DFT results

Task: estimate the r2SCAN+rVV10 result for wurtzite Al0.67Sc0.33N with La on 8.33% of the cation sites ((0001) film at -2% biaxial strain, one quasi-random Al28Sc16La4N48 cell).
Answer: effective coordination number of aluminum 4.0, mean Al bond length 1.904 Å, effective coordination number of scandium 4.0, mean Sc bond length 2.079 Å, effective coordination number of lanthanum 4.0 and mean La bond length 2.323 Å

Task: estimate the r2SCAN+rVV10 result for wurtzite AlN doped with 8.33% Sc on the cation sites ((0001) growth plane, -2% biaxial strain, disorder represented by a single quasi-random Al44Sc4N48 supercell).
Answer: effective coordination number of aluminum 4.0, mean Al bond length 1.876 Å, effective coordination number of scandium 4.0, mean Sc bond length 2.034 Å, effective coordination number of nitrogen 3.9 and mean N bond length 1.884 Å

Task: estimate the r2SCAN+rVV10 result for wurtzite AlN doped with 41.7% Sc on the cation sites ((0001) growth plane, -1% biaxial strain, disorder represented by a single quasi-random Al28Sc20N48 supercell).
Answer: effective coordination number of aluminum 4.0, mean Al bond length 1.907 Å, effective coordination number of scandium 4.0, mean Sc bond length 2.068 Å, effective coordination number of nitrogen 3.8 and mean N bond length 1.957 Å

Task: estimate the r2SCAN+rVV10 result for zincblende AlN with 16.7% La cation substitution (no applied stress, one SQS realization with cell contents Al40La8N48).
Answer: effective coordination number of aluminum 3.9, mean Al bond length 1.914 Å, effective coordination number of lanthanum 4.0, mean La bond length 2.337 Å, effective coordination number of nitrogen 3.5 and mean N bond length 1.922 Å

Q: What does r2SCAN+rVV10 give for wurtzite AlN with Mg on 8.33% of the cation sites and Ti on 8.33% of the cation sites ((0001) film at +1% biaxial strain, one quasi-random Al40Mg4Ti4N48 cell)?
A: The effective coordination number of aluminum is 4.0, the mean Al bond length is 1.899 Å, the effective coordination number of magnesium is 4.0, the mean Mg bond length is 2.055 Å, the effective coordination number of titanium is 3.9 and the mean Ti bond length is 1.931 Å.

Task: estimate the r2SCAN+rVV10 result for Al/Sc co-doped ZrO2 (3.12/3.12 cat.%, antipolar o-phase, Pbca) with 1.56% of its O sites vacant for charge balance (no applied stress, one SQS realization with cell contents Zr30AlScO63).
Answer: effective coordination number of aluminum 4.9, mean Al bond length 1.905 Å, effective coordination number of zirconium 6.7, mean Zr bond length 2.144 Å, effective coordination number of scandium 6.8 and mean Sc bond length 2.177 Å

Q: What does r2SCAN+rVV10 give for wurtzite AlN with Sr on 8.33% of the cation sites and Ti on 8.33% of the cation sites (stress-free, one quasi-random Al40Sr4Ti4N48 cell)?
A: The effective coordination number of aluminum is 3.9, the mean Al bond length is 1.900 Å, the effective coordination number of strontium is 4.1, the mean Sr bond length is 2.364 Å, the effective coordination number of titanium is 4.0 and the mean Ti bond length is 1.945 Å.

Q: What does r2SCAN+rVV10 give for planar-constrained hexagonal h-Al0.75Sc0.25N with 2.08% of the cations replaced by B (no applied stress, one SQS realization with cell contents Al35Sc12BN48)?
A: The effective coordination number of aluminum is 4.5, the mean Al bond length is 1.959 Å, the effective coordination number of scandium is 4.8, the mean Sc bond length is 2.106 Å, the effective coordination number of boron is 3.0 and the mean B bond length is 1.565 Å.

Task: estimate the r2SCAN+rVV10 result for wurtzite AlN doped with 33.3% Gd on the cation sites ((0001) growth plane, +1% biaxial strain, disorder represented by a single quasi-random Al32Gd16N48 supercell).
Answer: effective coordination number of aluminum 3.9, mean Al bond length 1.931 Å, effective coordination number of gadolinium 4.1, mean Gd bond length 2.268 Å, effective coordination number of nitrogen 3.3 and mean N bond length 1.975 Å

Task: estimate the r2SCAN+rVV10 result for Mg-V co-doped wurtzite AlN with 16.7% Mg and 8.33% V on the cation sites (no applied stress, one SQS realization with cell contents Al36Mg8V4N48).
Answer: effective coordination number of aluminum 3.9, mean Al bond length 1.889 Å, effective coordination number of magnesium 3.9, mean Mg bond length 2.036 Å, effective coordination number of vanadium 3.9 and mean V bond length 1.818 Å

Task: estimate the r2SCAN+rVV10 result for wurtzite-type AlN ((0001) epitaxial film, in-plane biaxial strain -2%).
Answer: effective coordination number of aluminum 4.0, mean Al bond length 1.869 Å, effective coordination number of nitrogen 4.0 and mean N bond length 1.869 Å

Task: estimate the r2SCAN+rVV10 result for HfO2 (polar orthorhombic, Pca2_1) co-doped with Al on 12.5% and Ge on 6.25% of cation sites, with charge-compensating vacancies on 3.12% of the O sublattice (no applied stress, one SQS realization with cell contents Hf26Al4Ge2O62) (remark: the polar phase is strongly distorted).
Answer: effective coordination number of aluminum 5.3, mean Al bond length 1.918 Å, effective coordination number of hafnium 6.3, mean Hf bond length 2.110 Å, effective coordination number of germanium 4.4 and mean Ge bond length 1.816 Å

Q: What does r2SCAN+rVV10 give for (Al, Ta) co-doped rutile TiO2 with 1 Al and 1 Ta on Ti sites in 8 formula units (coherent epitaxial (101) film on RuO2, most stable of the arrangements tested, P1 structure) (remark: not checked against measurements; for one orientation of the dopants)?
A: The Al effective coordination number is 6, the largest Al displacement magnitude u_max from ideal positions is 0.01 Å, the mean tantalum–ligand distance is 1.969 Å, the d_min of Ta bonds is 1.957 Å, the Ta effective coordination number is 6 and the largest Ta displacement magnitude u_max from ideal positions is 0.02 Å.

Task: estimate the r2SCAN+rVV10 result for Sr-Sn co-doped wurtzite AlN with 12.5% Sr and 12.5% Sn on the cation sites (no applied stress, one SQS realization with cell contents Al36Sr6Sn6N48).
Answer: effective coordination number of aluminum 3.9, mean Al bond length 1.908 Å, effective coordination number of tin 4.0, mean Sn bond length 2.073 Å, effective coordination number of strontium 4.1 and mean Sr bond length 2.388 Å

Q: What does r2SCAN+rVV10 give for wurtzite AlN with Lu on 33.3% of the cation sites ((0001) film at -2% biaxial strain, one quasi-random Al32Lu16N48 cell)?
A: The effective coordination number of aluminum is 4.0, the mean Al bond length is 1.903 Å, the effective coordination number of lutetium is 4.0, the mean Lu bond length is 2.149 Å, the effective coordination number of nitrogen is 3.6 and the mean N bond length is 1.947 Å.

Task: estimate the r2SCAN+rVV10 result for Al/Gd co-doped HfO2 (3.12/3.12 cat.%, antipolar o-phase, Pbca) with 1.56% of its O sites vacant for charge balance (no applied stress, one SQS realization with cell contents Hf30AlGdO63).
Answer: effective coordination number of aluminum 4.9, mean Al bond length 1.900 Å, effective coordination number of hafnium 6.7, mean Hf bond length 2.129 Å, effective coordination number of gadolinium 6.9 and mean Gd bond length 2.300 Å

Task: estimate the r2SCAN+rVV10 result for aluminum-doped tetragonal HfO2 (space group P42/nmc) with Al on 12.5% of its cation sites and compensating vacancies on 3.12% of its O sites (no applied stress, one SQS realization with cell contents Hf28Al4O62) (remark: the tetragonal cell is distorted, and is tetragonal only on average).
Answer: effective coordination number of aluminum 4.4, mean Al bond length 1.823 Å, effective coordination number of hafnium 6.5, mean Hf bond length 2.125 Å, effective coordination number of oxygen 3.1 and mean O bond length 2.076 Å

Task: estimate the r2SCAN+rVV10 result for Al0.67Sc0.33N:Ti,C (rock salt, Ti cation fraction 4.17%, C anion fraction 4.17%) (no applied stress, one SQS realization with cell contents Al30Sc16Ti2C2N46).
Answer: effective coordination number of aluminum 5.8, mean Al bond length 2.075 Å, effective coordination number of scandium 5.9, mean Sc bond length 2.167 Å, effective coordination number of titanium 5.5 and mean Ti bond length 2.076 Å

Q: What does r2SCAN+rVV10 give for planar-constrained hexagonal h-AlN with 8.33% of the cations replaced by La (on a wurtzite-phase (0001) template at 0% epitaxial strain, single quasirandom Al44La4N48 supercell)?
A: The effective coordination number of aluminum is 3.5, the mean Al bond length is 1.832 Å, the effective coordination number of lanthanum is 3.9, the mean La bond length is 2.256 Å, the effective coordination number of nitrogen is 3.2 and the mean N bond length is 1.831 Å.

Q: What does r2SCAN+rVV10 give for planar-constrained hexagonal h-AlN with 16.7% of the cations replaced by B (on a wurtzite-phase (0001) template at -2% epitaxial strain, single quasirandom Al40B8N48 supercell)?
A: The effective coordination number of aluminum is 3.5, the mean Al bond length is 1.808 Å, the effective coordination number of boron is 3.0, the mean B bond length is 1.469 Å, the effective coordination number of nitrogen is 2.8 and the mean N bond length is 1.691 Å.

Task: estimate the r2SCAN+rVV10 result for zincblende AlN with 50% In cation substitution (no applied stress, one SQS realization with cell contents Al24In24N48).
Answer: effective coordination number of aluminum 4.0, mean Al bond length 1.913 Å, effective coordination number of indium 4.0, mean In bond length 2.140 Å, effective coordination number of nitrogen 3.6 and mean N bond length 1.990 Å

Task: estimate the r2SCAN+rVV10 result for antipolar orthorhombic (Pbca) Hf0.5Zr0.5O2 with Al on 6.25% of the cation sites and compensating vacancies on 1.56% of the O sites (clamped to the polar phase's (001) plane at -2% biaxial strain, in its own lowest orientation, one quasi-random Hf15Zr15Al2O63 cell).
Answer: effective coordination number of aluminum 4.8, mean Al bond length 1.909 Å, effective coordination number of hafnium 6.8, mean Hf bond length 2.131 Å, effective coordination number of zirconium 6.6 and mean Zr bond length 2.140 Å

Task: estimate the r2SCAN+rVV10 result for layered hexagonal (held flat) Al0.67Sc0.33N with Ga on 16.7% of the cation sites (clamped to the wurtzite phase's (0001) plane at -1% biaxial strain, one quasi-random Al24Sc16Ga8N48 cell).
Answer: effective coordination number of aluminum 3.3, mean Al bond length 1.825 Å, effective coordination number of scandium 4.2, mean Sc bond length 2.029 Å, effective coordination number of gallium 3.1 and mean Ga bond length 1.853 Å

Task: estimate the r2SCAN+rVV10 result for zinc-blende Al0.67Sc0.33N doped with 6.25% Zn on the cation sublattice and compensated by 2.08% vacancies on the N sublattice (no applied stress, one SQS realization with cell contents Al29Sc16Zn3N47).
Answer: effective coordination number of aluminum 4.0, mean Al bond length 1.910 Å, effective coordination number of scandium 3.9, mean Sc bond length 2.066 Å, effective coordination number of zinc 3.3 and mean Zn bond length 1.979 Å